Computed values

compound & symmetry & theory & distance from tin to the closest atom in its first coordination shell [Å] & largest Sn–ligand distance in the first coordination shell [Å] \\
\hline
SnSTe & C2/m & r²SCAN+rVV10 & 2.616 & 2.905 \\
ordered CaTiSn$_{0.5}$Si$_{0.5}$O$_{5}$ & C2 & hybrid DFT (HSE06) & 1.911 & 1.922 \\
ordered Si$_{0.5}$Ge$_{0.125}$Sn$_{0.375}$ & Cm & DFT (r2SCAN) & 2.578 & 2.728 \\
Cu4SnSiS6 & Cm & hybrid DFT (HSE06) & 2.357 & 2.512 \\
ordered Zn$_{0.5}$Cd$_{0.5}$SnPAs & C2 & DFT (r2SCAN) & 2.536 & 2.614 \\